Calculated properties

Crystal; Space group; Case; Functional; Remark; Result
GaRbPH; P3m1, trigonal; -; PBEsol; -; electron effective mass 0.14 mₑ
HgCdTe2; P3m1, trigonal; Bi substitutional on Te (site 4 of 6), on 1 of 24 sublattice sites; BLYP; doubtful: it includes the strain energy of another functional's geometry; substitution energy 1.17 eV
Pd2PtZr; P4/mmm, tetragonal; Hf substitutional on Zr, on 1 of 8 sublattice sites; optB88-vdW; doubtful: the average over energy may be far from the value at the Fermi level itself, and can even change the other way; mean density of states in a window of roughly ±0.4 eV centred on EF 0.479 states/eV per atom
CaScCu2Ga2; P-3m1; neutral Ca vacancy, 36-atom cell; HSE06; -; mean density of states in a window of roughly ±0.4 eV centred on EF 0.406 states/eV per atom
Sn3Bi2As6; Cm, monoclinic; Al substitutional on Sn (site 3 of 3), on 1 of 9 sublattice sites; SOGGA; doubtful: it includes the strain energy of another functional's geometry; substitution energy 0.06 eV
CdCu2SiS3Te; Cm, monoclinic; -; HISS; -; "calculated widest DOS gap near the Fermi level EF 2.243 eV; calculated gap between the highest occupied and lowest unoccupied levels 2.243 eV"
Sn6Se3S2; C2/m, monoclinic; -; r2SCAN; -; "average nearest-neighbor distance around S (CN = 6) 2.950 Å; average nearest-neighbor distance around Se (CN = 6) 2.995 Å"
chromium monophosphide; -; film with its surfaces parallel to the (100) planes, thickness of about 9 Å, with substitution of the outermost Cr by Mo; PBEsol+DMFT; -; "maximum PM-phase persistent d-shell moment 0.400 μB; largest instantaneous d-shell magnetic moment 1.940 μB; effective mass enhancement 1.272"
Al5PtRh4(110) slab; P4/mmm, tetragonal; 8.3 Å thick film; WC; -; mean density of states in a window of roughly ±0.2 eV centred on EF 0.461 states/eV per atom
Sc3InAl2N6; Pmmm; -; PBEsol; -; "a 3.075 Å; unit-cell parameter b 4.415 Å; c-axis length 9.313 Å"
HgCd3O4(110) slab; Pmn2_1, orthorhombic; 9.6 Å thick film; HISS; -; calculated minimum direct band gap 2.114 eV
NbAu2; P6/mmm; Re substituting for Au, 16.7% Re; HSE06; -; mean density of states in a window of roughly ±0.4 eV centred on EF 0.556 states/eV per atom
Nb3CN2; Cmc2_1, orthorhombic; -; vdW-DF-cx; -; mean density of states in a window of roughly ±0.4 eV centred on EF 0.352 states/eV per atom
Al6P5Sb; C2, monoclinic; -; r2SCAN+D3(BJ); -; electron effective mass 0.30 mₑ
FeTi3N(110) slab; Cmcm, orthorhombic; 11.4 Å thick film; PBEsol; -; electron work function 3.16 eV
PtY5Te4(110) slab; I4/mmm, tetragonal; 8.9 Å thick film; PBEsol; -; mean density of states in a window of roughly ±0.2 eV centred on EF 0.706 states/eV per atom
Sn3HfS5Se3; Pm, monoclinic; neutral Se on the S site (site 5 of 5), 36 atoms per supercell, pure elements as reference; r2SCAN+D3(BJ)-ATM; doubtful: it includes the strain energy of another functional's geometry; defect formation energy 0.24 eV
Hg3Cd2STe4(010) slab; Cm, monoclinic; 4.5 Å thick film; HSE06; -; EA 3.47 eV
Cd2OSe; Pnma; (100) surface, 15.0 Å film; PBEsol; -; surface energy γ 0.46 J m-2
Ag2BaBSe4(100) slab; I-42m, tetragonal; 10.2 Å thick film; HSE06; -; calculated bandgap 0.00 eV
Zn4S3Te; Amm2, orthorhombic; Sb substitutional on Te, on 1 of 4 sublattice sites; vdW-DF2; doubtful; "net μ_spin per cell 0.259 μB; max. atomic spin moment ms 0.101 μB"
Al4Au3MgCa2; C222, orthorhombic; In substitutional on Al (site 1 of 3), on 1 of 12 sublattice sites; r2SCAN; -; substitution energy 0.45 eV
YSc2Al; P4/mmm; neutral Al-on-Sc antisite, 32-atom cell; HSE06; -; mean density of states in a window of roughly ±0.4 eV centred on EF 0.914 states/eV per atom
germanium-III; -; Nb at a substitutional site (site 2 of 2), on 1 of 24 sublattice sites; optB86b-vdW; doubtful: it includes the strain energy of another functional's geometry; substitution energy 1.43 eV
Sb2AsS2; C2/m, monoclinic; Pd substitutional on S (3-fold site), on 1 of 12 sublattice sites; optB88-vdW; -; calculated gap between the highest occupied and lowest unoccupied levels 0.139 eV
Mn23C6; Fm-3m; -; PBEsol+DMFT; -; "maximum PM-phase persistent d-shell moment 1.098 μB; largest instantaneous d-shell magnetic moment 2.300 μB"
Co3RbO6(010) slab; C2/m, monoclinic; 8.4 Å thick film; PBEsol; -; surface energy γ 1.16 J m-2
InBiCu2Se4; I-42m, tetragonal; neutral vacant Se site, supercell of 32 atoms; r2SCAN; -; "mean outward NN displacement Δr around the defect 0.053 Å; largest displacement of a host atom 0.724 Å"
Pd5Sn; Cmmm; (010) surface, 11.4 Å film; LDA; -; mean density of states in a window of roughly ±0.2 eV centred on EF 0.964 states/eV per atom
VSeSH; Pm, monoclinic; -; rev-vdW-DF2; -; mean atomic volume 14.1 Å^3/atom
Ga2Ir2LaSr(11-20) slab; P-3m1, trigonal; 6.4 Å thick film; r2SCAN+rVV10+SOC; -; electron work function 3.42 eV
Au9MnMg2; P4/mmm, tetragonal; neutral vacant Mg site, supercell of 24 atoms; r2SCAN; -; "mean density of states in a window of roughly ±0.4 eV centred on EF 0.323 states/eV per atom; spin polarization near the Fermi level -9.97 %; net μ_spin per cell 9.502 μB; max. atomic spin moment ms 4.537 μB"